Calculated properties

SmIr4B4 in P4_2/n, No. 86 / DFT (r2SCAN) / unscreened free-carrier plasma energy ħω_p 2.46 eV / minimum Drude plasma frequency over polarization directions 1.69 eV / lowest plasmon excitation energy 20.82 eV / solar absorptivity of the opaque material 51 % / visible light transmittance of a 10 nm film 23 % / width of the photon-energy range with hyperbolic dispersion 0.00 eV
Ta2VCr3 in R-3m, No. 166 / DFT (r2SCAN) / ⟨V_Bader⟩(Ta) 15.9 Å³ / ⟨V_Bader⟩(V) 11.4 Å³ / ⟨V_Bader⟩(Cr) 13.5 Å³